DFT results

Within PBEsol on r²SCAN geometries, the recoil ejection of F from the surface of Si0.5Ge0.5(100)(2×1) with one H at each end of every dimer, after taking up 1.6 × 10¹⁴ HF/cm² (F bonded to 1 surface Si atom and 0.23 Å lower than the highest atom, initial velocity along the outward normal, 1.22 nm² supercell, T = 0 K) (remark: not checked against measurements) is found to have a frozen-atom removal energy (to take neutral F far away with every atom frozen) of 6.61 eV.
The recoil ejection of SiCl from the surface of clean Si(100)-p(2×2) (buckled dimers) + 3.4 HCl/nm² (whole SiCl group kicked along the outward surface normal, 3 Si–Si bonds to the surface, group's Si atom 1.95 Å below the topmost atom, 1.18 nm² cell, 0 K) was studied in HSE06 on r²SCAN geometries (remark: the same calculation in r2SCAN missed its lab check on differences between elements' cohesive energies), where its frozen-atom removal energy (to take neutral SiCl far away with every atom frozen) equals 6.34 eV.
The recoil ejection of F from the surface of fluorinated α-Al2O3(0001), with 15.3 bridging F per nm² (momentum imparted along the outward normal to the topmost atom, F, held to the surface by 2 F-Al bonds, 1.37 nm² surface cell at 0 K) was studied in r²SCAN+rVV10 on r²SCAN geometries (remark: not checked against measurements), where its frozen-atom removal energy (to take neutral F far away with every atom frozen) equals 7.93 eV.
The recoil ejection of CuBr from the surface of initially bare Cu(111), then modified (added Br: 1.5 per nm²) (kick along the outward normal to the group CuBr as a whole with ligands that it shared with its neighbours, which has 9 Cu-Cu and 2 Br-Cu bonds to the surface and whose Cu lies 2.02 Å below the highest atom, 0.66 nm² cell at 0 K) was studied in PBEsol on r²SCAN geometries (remark: the same calculation in r2SCAN missed its lab check on differences between elements' cohesive energies), where its frozen-atom removal energy (to take neutral CuBr far away with every atom frozen) equals 5.12 eV.